{"compound": "amorphous SiO₂ with 4.1 OH/nm²", "system": "dimethylbis(methylcyclopentadienyl)hafnium adsorbed on a full inhibitor layer of acetic acid (bound by AcOH + OH* → C2H3O2* + H2O; 3.4 per nm²), less one molecule per cell,, 1.45 nm² cell", "method": "transition-state theory on ωB97M-V//r2SCAN+rVV10", "remark": "not checked against measurements; one patch of a glass that a learned potential made; the slab has a lower form; with estimated vibrations", "Arrhenius activation energy of molecular desorption (250 °C) [eV]": 0.78, "log10 of the rate constant of molecular desorption in s⁻¹ (150 °C)": 9.0, "log10 of the rate constant of molecular desorption in s⁻¹ (250 °C)": 10.8, "log10 of the rate constant of molecular desorption in s⁻¹ (350 °C)": 12.0}
{"compound": "clean Ru(0001)", "system": "HfCl4 adsorbed on a full inhibitor layer of butylamine (bound by BuNH2 → C4H10N* + ½ H2; 2.5 per nm²), less one molecule per cell,, 1.57 nm² cell", "method": "transition-state theory on optB88-vdW//r2SCAN+rVV10", "remark": "not checked against measurements; with estimated vibrations", "Arrhenius activation energy of molecular desorption (250 °C) [eV]": 2.60, "log10 of the rate constant of molecular desorption in s⁻¹ (150 °C)": -13.4, "log10 of the rate constant of molecular desorption in s⁻¹ (250 °C)": -7.5, "log10 of the rate constant of molecular desorption in s⁻¹ (350 °C)": -3.4}